Crystal, Space group, Theory, Valence-band spin splitting Δv [meV], k-linear spin-splitting coefficient of the valence band [eV Å], Conduction-band spin splitting [meV], Spin-splitting parameter α of the conduction band [eV Å]
Na5CuAs2, "P6_3/mmc, No. 194", r2SCAN + spin-orbit coupling, 0.00, 0.00, 0.00, 0.00